- SrPtSn(210) slab in Pnma, orthorhombic: DFT (r2SCAN) E_surf 0.78 J/m²